Simulation summary

At the r2SCAN meta-GGA level, SbAs$_2$ (P$\bar{3}$m1) shows a volume of 25.3 Å³ per atom. According to r2SCAN+U, LaFeTeO6 (P-31c) has a volume of 13.6 Å³ per atom.